| crystal | space group | case | theory | remark | result |
|---|---|---|---|---|---|
| the gas-phase reaction cyclo[C(CH(CH3)2)CH2CH2C(CH3)CHCH] → cyclo[C(C(CH3)2)CH2CHC(CH3)CHCH] + H2 | - | - | RPBE//PBE0-D3(BJ) | the same calculation in ωB97M-V missed its lab check on main-group barriers | activation enthalpy of an individual reaction step at 298 K 400.8 kJ/mol |
| clean W(110) | - | ordered monolayer of the thiol C4H10S (R-SH → RS* + ½ H2, R = butyl), 4.72 molecules per nm², 1 per cell | rev-vdW-DF2 | - | N$_{gauche}$ in the tails 0 per cell; mean molecule–substrate bond count 3 per molecule; avg. bond length, adsorbate S to substrate W 2.50 angstrom |
| the reaction Ti(CH3)Cl3(g) + 21/4 SiH3Cl(g) → TiSi2(s) + SiCl3CH3(g) + 3/4 SiHCl3(g) + 3/2 SiCl2(g) + 15/2 H2(g) | - | - | r²SCAN+rVV10//rev-vdW-DF2 | this method missed its lab check, putting depositions too far uphill | ΔE$_{elec}$ of reaction 1.00 eV; Δ$_{r}$G at 200 °C, p$_{i}$ = 1 bar for every gas -1.33 eV; Δ$_{r}$G at 300 °C, p$_{i}$ = 1 bar for every gas -1.76 eV; Δ$_{r}$G at 400 °C, p$_{i}$ = 1 bar for every gas -2.20 eV |
| tetragonal (P42/nmc) Hf$_{0.5}$Zr$_{0.5}$O$_{2}$ doped with Ge on 3.12% of the cation sites, plus uncompensated vacancies on 3.12% of the O sites | - | stress-free, one quasi-random Zr16Hf15GeO62 cell | r2SCAN meta-GGA | not checked against measurements; the tetragonal cell is distorted, and is tetragonal only on average | orientationally averaged ε$_{∞}$ 5.23 |
| ceria (CeO$_{2}$) | Fm$\bar{3}$m, cubic | interstitial Cu, with the pure elements as reservoirs | rev-vdW-DF2 with HSE06 band edges | a lower state may be missing; not checked against measurements | formation energy with the Fermi level at midgap 1.83 eV; stable charge state q at midgap E$_{F}$ 1 e |
| methyl-terminated OSG (SiCOH) with Me/Si ≈ 0.67 (Si$_{27}$C$_{18}$O$_{45}$H$_{54}$ cell) | - | reaction Si-O + NH3 → Si-NH2 + H-O of one molecule with one Si-O bond, at one 1.64 Å bond picked for a low transition state, with the attacked Si bonded to 3 O and 1 C, and the leaving O to 2 Si at an angle of 130° to the bond | PBE0-D3(BJ) on r²SCAN+rVV10 geometries | barely checked against measurements; the glass is a bond-switching model; probably about 0.2 eV too low, to judge by coupled cluster on molecules | E$_{TS}$ (vs. free gas + empty glass) 1.03 eV; reaction barrier measured from the molecule's most stable state beside the bond 1.23 eV |
| La$_{2}$SnZn$_{5}$ | Cmcm, orthorhombic | r2SCAN structure, axes a < c < b | r2SCAN meta-GGA | - | product of bulk resistivity and electron mean free path for current along a, with constant mean free path 18.1 ×10⁻¹⁶ Ω m²; ρ₀λ product along b (constant mean free path approximation) 45.9 ×10⁻¹⁶ Ω m²; (ρ₀λ)_c, constant mean free path 29.8 ×10⁻¹⁶ Ω m²; ρ×λ figure of merit (constant mean free path, from the isotropic average of the conductivity tensor) 27.1 ×10⁻¹⁶ Ω m² |
| HfF$_{4}$ (100) | - | reaction HfBr2* + 2 F* → Hf vacancy + HfF2Br2(g) at a top Hf atom (originally bonded to 6 F), 1.52 nm² cell | rev-vdW-DF2//r²SCAN+rVV10 | not checked against measurements; a state may be metastable | desorption energy (E$_{des}$) of the etch product 2.39 eV |
| monoclinic (P21/c) ZrO$_{2}$ with Al on 6.25% and Si on 3.12% of cation sites and compensating vacancies on 1.56% of O sites | - | stress-free, one quasi-random Zr29Al2SiO63 cell | HSE06 hybrid DFT | not checked against measurements | shortest lattice parameter of the pseudocubic cell 5.123 angstrom; b$_{pc}$ (a$_{pc}$ ≤ b$_{pc}$ ≤ c$_{pc}$) 5.135 angstrom; largest of the three pseudocubic cell lengths 5.350 angstrom |
| O_i in a-Ga-Zn-O (Ga:Zn = 1:5) | - | at a site where it rests at charge 0 as a peroxide ion, with O bonded to Ga at 1.93 Å, Zn at 2.03 Å, Zn at 2.18 Å, and O bonded to Zn at 2.07 Å, Ga at 2.25 Å, Fermi level at the conduction band minimum, against ½O2 | DD-PBE0 | a learned potential made the glass; not checked against measurements, and a related check on crystals missed; one site in one model | defect formation energy, q = 0 1.13 eV; defect formation energy, q = -2 -2.24 eV |
| baddeleyite-type HfO$_{2}$ | - | interstitial Ti, charge +2, atom: O with 1 Ti at 1.93 Å and 3 Hf at 2.16 to 2.25 Å, 1.9 Å from the defect | r2SCAN meta-GGA | the ground state's spin is unsure | ground-state Bader charge of O -1.31 e; Bader charge difference Δq of O (defective minus pristine crystal) -0.02 e |
| wurtzite OZn | - | substitutional Fe impurity at the Zn site, in its lowest form at each charge | DD-r²SCAN | not checked against measurements | relaxation volume in charge state +1 with the Fermi level at the valence band maximum 2.2 Å³; relaxation volume in charge state +1 with the Fermi level at the conduction band minimum 4.6 Å³; dE_f/dε_∥ ((001) biaxial strain, tension positive, charge state +1, E$_{F}$ = E$_{VBM}$) -38 meV/%; strain derivative of the defect formation energy under uniaxial tension along [100], charge state +1, Fermi level at the VBM -10 meV/% |